DFT results

PET-OMat-S (machine-learned potential) run on intermetallic CoNiAl2 (#26) finished: enthalpy of formation = -0.46 eV atom⁻¹
SevenNet-0 (machine-learned potential) run on potassium aluminum telluride (KAlTe2) (#156) finished: enthalpy of formation = -0.62 eV atom⁻¹
r2SCAN meta-GGA run on ordered Sn0.875Ge0.125 (#8) finished: enthalpy of formation = 0.04 eV atom⁻¹
DFT (PBEsol) run on intermetallic TaIrCo2 (#123) finished: enthalpy of formation = -0.41 eV atom⁻¹
RPBE run on intermetallic RuNiAl2 (#123) finished: enthalpy of formation = -0.68 eV atom⁻¹
DFT (PBE) run on CdHgSeTe (P3m1) finished: enthalpy of formation = -0.36 eV atom⁻¹
r2SCAN meta-GGA run on hafnium vanadium oxide (HfVO4) (#109) (remark: doubtful: it includes the strain energy of another functional's geometry) finished: enthalpy of formation = -3.20 eV atom⁻¹
r2SCAN meta-GGA run on intermetallic Mg2PdIn (#216) finished: enthalpy of formation = -0.40 eV atom⁻¹